Formula & Space group & Case & Functional & Remark & Result \\
\hline
BiYO2Te & I4mm, no. 107 & +0.8% uniaxial strain parallel to [100] & PET-OMat-S+D3(BJ) (machine-learned potential) & - & strain energy Es 1.076 meV per atom; uniaxial stress (tension positive) 2.259 GPa \\
Al4PAs2Sb & Pmm2, no. 25 & uniaxial [100] strain of +2.4%, laterally clamped & GFN1-xTB (tight binding) & - & strain energy Es 4.392 meV per atom; uniaxial stress (tension positive) 2.535 GPa \\
Co4NiSi10 & R-3m, no. 166 & +2.4% (10-10) biaxial strain & GFN1-xTB (tight binding) & - & strain energy Es 8.484 meV per atom; ⟨σ∥⟩ (tension positive) 3.855 GPa \\
Ge7Si & Pmm2, no. 25 & +1.5% (100) biaxial strain & PBE & - & strain energy Es 4.645 meV per atom; ⟨σ∥⟩ (tension positive) 2.039 GPa \\
ScAu2FeO4 & C2/m, no. 12 & -0.5% (001) biaxial strain & SevenNet-0 (machine-learned potential) & - & strain energy Es 0.439 meV per atom; ⟨σ∥⟩ (tension positive) -1.019 GPa \\
zinc-blende AlP & - & -1.2% (110) biaxial strain & SevenNet-l3i5+D3(BJ) (machine-learned potential) & - & strain energy Es 3.224 meV per atom; ⟨σ∥⟩ (tension positive) -2.150 GPa \\
GeSi2 & P-3m1, no. 164 & uniaxial [1-100] strain of +2.4%, laterally clamped & Tersoff (force field) & - & strain energy Es 6.296 meV per atom; uniaxial stress (tension positive) 3.972 GPa \\
GeSi5N8 & Pm & +1.5% biaxial strain in the (010) plane & PET-MAD-S 1.6 (machine-learned potential) & - & strain energy Es 7.777 meV per atom; ⟨σ∥⟩ (tension positive) 7.628 GPa \\
monoclinic CoGe & C2/m, no. 12 & -2.4% (001) biaxial strain & PBEsol & doubtful & strain energy Es 15.86 meV per atom \\
Nb2O5 & Pmm2, no. 25 & -1.6% (010) biaxial strain & PET-OMat-S (machine-learned potential) & - & strain energy Es 8.752 meV per atom; ⟨σ∥⟩ (tension positive) -6.919 GPa \\
Ga2PSb & P-4m2, no. 115 & +2% (001) biaxial strain & PET-OMAD-S (machine-learned potential) & - & strain energy Es 5.774 meV per atom; ⟨σ∥⟩ (tension positive) 1.805 GPa \\
TiSn2S6 & - & sheet, -1.5% biaxial strain in its plane & PET-OMat-S (machine-learned potential) & - & strain energy Es 4.498 meV per atom; avg. in-plane σ2D (tension > 0) -1.310 N/m \\
Pb2ZrTiO6 & I4mm, no. 107 & (001) plane strained biaxially by +1.5%, remaining dimensions unchanged & PET-OMat-S (machine-learned potential) & - & strain energy Es 5.552 meV per atom; ⟨σ∥⟩ (tension positive) 4.043 GPa \\
Zr5Al2C3 & R-3m, no. 166 & -1% (0001) biaxial strain & PET-MAD-S 1.6 (machine-learned potential) & - & strain energy Es 3.310 meV per atom; ⟨σ∥⟩ (tension positive) -3.254 GPa \\
GeSi5 & Cm & -1.2% biaxial strain in the (001) plane & Tersoff (force field) & - & strain energy Es 3.090 meV per atom; ⟨σ∥⟩ (tension positive) -1.856 GPa \\
VNbO4 & P-421m, no. 113 & -2.4% (110) biaxial strain & CHGNet 0.3.0 (machine-learned potential) & - & strain energy Es 17.19 meV per atom; ⟨σ∥⟩ (tension positive) -10.68 GPa \\
β-tridymite SiO2 & - & +2.4% uniaxial strain parallel to [11-20] & LDA & - & strain energy Es 4.339 meV per atom; uniaxial stress (tension positive) 3.564 GPa \\
TaNbP2 & Imm2 & -2.4% biaxial strain in the (010) plane & r2SCAN & - & strain energy Es 20.38 meV per atom; ⟨σ∥⟩ (tension positive) -8.468 GPa \\
C & - & isolated sheet, uniaxial strain εyy = +0.75%, y in-plane and ⊥ shortest lattice vector & r2SCAN & - & strain energy Es 1.412 meV per atom; uniaxial stress (tension positive) 2.662 N/m \\
WTiO4 & Pmn21, no. 31 & -1% (001) biaxial strain & PET-OMAD-S (machine-learned potential) & - & strain energy Es 1.612 meV per atom; ⟨σ∥⟩ (tension positive) -2.345 GPa \\
RbZn4As3 & P4/mmm, no. 123 & -1.5% (001) biaxial strain & PBE & - & strain energy Es 2.492 meV per atom; ⟨σ∥⟩ (tension positive) -1.111 GPa \\
Ga2AlAs3 & P3m1, no. 156 & -1% uniaxial strain parallel to [11-20] & MACE-MPA-0 (machine-learned potential) & - & strain energy Es 0.700 meV per atom; uniaxial stress (tension positive) -0.954 GPa \\
ScInSi2O7 & C2, no. 5 & +1% (001) biaxial strain & SevenNet-l3i5 (machine-learned potential) & - & strain energy Es 1.536 meV per atom; ⟨σ∥⟩ (tension positive) 2.011 GPa \\
SnSiO4 & Cmmm, no. 65 & (001) plane strained biaxially by +1%, remaining dimensions unchanged & PET-OMAD-S (machine-learned potential) & - & strain energy Es 3.117 meV per atom; ⟨σ∥⟩ (tension positive) 4.859 GPa \\